First-principles data

L12 Rh3V, at the r2SCAN equilibrium geometry
functional: LAK
mean Fermi velocity: 6.11 ×10⁵ m/s

Cd2PdCa in No. 62, r2SCAN-relaxed structure, c < a < b
functional: PBEsol
mean Fermi velocity: 5.66 ×10⁵ m/s

Nb2B3 in Cmcm, r2SCAN structure, axes c < a < b
functional: LAK
mean Fermi velocity: 7.11 ×10⁵ m/s

palladium monohydride in No. 225, at the r2SCAN equilibrium geometry
functional: r2SCAN
remark: the lattice has imaginary phonons at 295 K in one or more functionals
mean Fermi velocity: 8.34 ×10⁵ m/s

Pd3La7 in No. 186, at the r2SCAN equilibrium geometry
functional: HSE06
mean Fermi velocity: 2.40 ×10⁵ m/s

Os2LaSi2 in No. 139, at the r2SCAN equilibrium geometry
functional: HSE06
mean Fermi velocity: 6.97 ×10⁵ m/s

Sr3Al2Sn2 in Immm, r2SCAN structure, axes a < b < c
functional: r²SCAN + SOC
mean Fermi velocity: 5.01 ×10⁵ m/s

Pd2LaGe2 in No. 139, at the r2SCAN equilibrium geometry
functional: r²SCAN + SOC
mean Fermi velocity: 6.63 ×10⁵ m/s